First-principles data

DFT (PBEsol) gives the (110) surface of Al2Co3Ti5 (P4/mmm, No. 123) (6.1 Å thick film) an average nearest-neighbor distance ⟨dNN⟩ of 2.536 angstrom, a vertical distance between the film's topmost and bottommost nuclei of 4.403 angstrom and a shortest nearest-neighbor distance of 2.353 angstrom.
r2SCAN meta-GGA predicts that the (0001) surface of Sc4Co2Cu (R-3m) (21.1 Å film) has an average nearest-neighbor distance ⟨dNN⟩ of 2.658 angstrom, a vertical distance between the film's topmost and bottommost nuclei of 19.67 angstrom and a shortest nearest-neighbor distance of 2.629 angstrom.